Computed values

We ran DFT-r2SCAN on tetragonal Co3MgTi2 (space group P4/mmm) and found that its reflectance at a wavelength of 450 nm is 53 %, its reflectance at a wavelength of 550 nm is 53 %, its reflectance at a wavelength of 633 nm is 51 % and its reflectance at a wavelength of 650 nm is 51 %.

When Mg5Pt6Zn (space group Cmmm) is calculated with DFT-r2SCAN, the reflectance at a wavelength of 450 nm is 57 %, the reflectance at a wavelength of 550 nm is 60 %, the reflectance at a wavelength of 633 nm is 64 % and the reflectance at a wavelength of 650 nm is 64 %.

When monoclinic GeO5Sc5 (space group C2/m) is calculated with DFT-r2SCAN, the reflectance at a wavelength of 450 nm is 26 %, the reflectance at a wavelength of 550 nm is 22 %, the reflectance at a wavelength of 633 nm is 20 % and the reflectance at a wavelength of 650 nm is 19 %.

When cubic iron trihydride (FeH3) (space group Pm-3m) is calculated with DFT-r2SCAN, the reflectance at a wavelength of 450 nm is 38 %, the reflectance at a wavelength of 550 nm is 41 %, the reflectance at a wavelength of 633 nm is 50 % and the reflectance at a wavelength of 650 nm is 51 %.

When monoclinic CuMg8Rh2 (space group C2/m) is calculated with DFT-r2SCAN, the reflectance at a wavelength of 450 nm is 62 %, the reflectance at a wavelength of 550 nm is 63 %, the reflectance at a wavelength of 633 nm is 60 % and the reflectance at a wavelength of 650 nm is 60 %.

When monoclinic Ag2AuMg2 (space group C2/m) is calculated with DFT-r2SCAN, the reflectance at a wavelength of 450 nm is 71 %, the reflectance at a wavelength of 550 nm is 68 %, the reflectance at a wavelength of 633 nm is 74 % and the reflectance at a wavelength of 650 nm is 76 %.

When monoclinic Cu4La3Zn7 (space group C2/m) is calculated with DFT-r2SCAN, the reflectance at a wavelength of 450 nm is 61 %, the reflectance at a wavelength of 550 nm is 62 %, the reflectance at a wavelength of 633 nm is 65 % and the reflectance at a wavelength of 650 nm is 66 %.

We ran DFT-r2SCAN on tetragonal Pd12Sb3Ti (space group P4/mmm) and found that its reflectance at a wavelength of 450 nm is 60 %, its reflectance at a wavelength of 550 nm is 63 %, its reflectance at a wavelength of 633 nm is 64 % and its reflectance at a wavelength of 650 nm is 63 %.

We ran DFT-r2SCAN on tetragonal MgSc2Y (space group P4mm) and found that its reflectance at a wavelength of 450 nm is 50 %, its reflectance at a wavelength of 550 nm is 54 %, its reflectance at a wavelength of 633 nm is 51 % and its reflectance at a wavelength of 650 nm is 50 %.

When tetragonal AlHf2Mo (space group P4/mmm) is calculated with DFT-r2SCAN, the reflectance at a wavelength of 450 nm is 54 %, the reflectance at a wavelength of 550 nm is 50 %, the reflectance at a wavelength of 633 nm is 46 % and the reflectance at a wavelength of 650 nm is 46 %.

We ran DFT-r2SCAN on orthorhombic Rh2Sc7Se2 (space group Imm2) and found that its reflectance at a wavelength of 450 nm is 35 %, its reflectance at a wavelength of 550 nm is 40 %, its reflectance at a wavelength of 633 nm is 47 % and its reflectance at a wavelength of 650 nm is 49 %.

When rhombohedral O6RhTl3 (space group R-3) is calculated with DFT-r2SCAN, the reflectance at a wavelength of 450 nm is 27 %, the reflectance at a wavelength of 550 nm is 32 %, the reflectance at a wavelength of 633 nm is 32 % and the reflectance at a wavelength of 650 nm is 32 %.

When orthorhombic Al3La3Si2 (space group Cmcm) is calculated with DFT-r2SCAN, the reflectance at a wavelength of 450 nm is 45 %, the reflectance at a wavelength of 550 nm is 48 %, the reflectance at a wavelength of 633 nm is 50 % and the reflectance at a wavelength of 650 nm is 51 %.

We ran DFT-r2SCAN on Pd6Cu2Sb (space group C2/m) and found that its reflectance at a wavelength of 450 nm is 51 %, its reflectance at a wavelength of 550 nm is 60 %, its reflectance at a wavelength of 633 nm is 65 % and its reflectance at a wavelength of 650 nm is 66 %.

When CaMg6Ga (space group Amm2) is calculated with DFT-r2SCAN, the reflectance at a wavelength of 450 nm is 81 %, the reflectance at a wavelength of 550 nm is 84 %, the reflectance at a wavelength of 633 nm is 84 % and the reflectance at a wavelength of 650 nm is 84 %.

When tetragonal Ba3O7Sc2 (space group I4/mmm) is calculated with DFT-r2SCAN, the reflectance at a wavelength of 450 nm is 5 %, the reflectance at a wavelength of 550 nm is 4 %, the reflectance at a wavelength of 633 nm is 6 % and the reflectance at a wavelength of 650 nm is 6 %.

We ran DFT-r2SCAN on monoclinic AsGe2Ni8 (space group C2/m) and found that its reflectance at a wavelength of 450 nm is 45 %, its reflectance at a wavelength of 550 nm is 53 %, its reflectance at a wavelength of 633 nm is 57 % and its reflectance at a wavelength of 650 nm is 58 %.

We ran DFT-r2SCAN on rhombohedral AgO2Tl (space group R-3m) and found that its reflectance at a wavelength of 450 nm is 22 %, its reflectance at a wavelength of 550 nm is 22 %, its reflectance at a wavelength of 633 nm is 21 % and its reflectance at a wavelength of 650 nm is 21 %.

When orthorhombic Au5Zn4 (space group Immm) is calculated with DFT-r2SCAN, the reflectance at a wavelength of 450 nm is 61 %, the reflectance at a wavelength of 550 nm is 75 %, the reflectance at a wavelength of 633 nm is 82 % and the reflectance at a wavelength of 650 nm is 83 %.

When orthorhombic GeRh2Sr2 (space group Fdd2) is calculated with DFT-r2SCAN, the reflectance at a wavelength of 450 nm is 44 %, the reflectance at a wavelength of 550 nm is 45 %, the reflectance at a wavelength of 633 nm is 49 % and the reflectance at a wavelength of 650 nm is 50 %.

We ran DFT-r2SCAN on TbTl3 (space group Pm-3m) and found that its reflectance at a wavelength of 450 nm is 65 %, its reflectance at a wavelength of 550 nm is 72 %, its reflectance at a wavelength of 633 nm is 75 % and its reflectance at a wavelength of 650 nm is 75 %.

When monoclinic C3Gd2Mo2 (space group C2/m) is calculated with DFT-r2SCAN, the reflectance at a wavelength of 450 nm is 41 %, the reflectance at a wavelength of 550 nm is 43 %, the reflectance at a wavelength of 633 nm is 47 % and the reflectance at a wavelength of 650 nm is 48 %.

When orthorhombic Si5Y6 (space group Ibam) is calculated with DFT-r2SCAN, the reflectance at a wavelength of 450 nm is 49 %, the reflectance at a wavelength of 550 nm is 47 %, the reflectance at a wavelength of 633 nm is 49 % and the reflectance at a wavelength of 650 nm is 49 %.

When cubic MoZn7 (space group Fm-3m) is calculated with DFT-r2SCAN, the reflectance at a wavelength of 450 nm is 57 %, the reflectance at a wavelength of 550 nm is 49 %, the reflectance at a wavelength of 633 nm is 45 % and the reflectance at a wavelength of 650 nm is 45 %.